First-principles data

The band of the Si-H stretch of SiH2 bonded to N and O (2 modes per cell) at the reacting site after the step O-SiMe3* + SiH2(NEt2)2 → O-SiH2(NEt2)* + SiMe3(NEt2) (earlier: SiMe3(NMe2) binds at O-H and loses NMe2 as HNMe2) on α-cristobalite SiO2(101) with 4.9 single silanols per nm² (1.6 nm² cell) was studied in PBEsol (remark: not checked against measurements; the product may have lower forms; rough, from few k-points), where its total in-plane IR intensity per cell (both components added) equals 180 km/mol.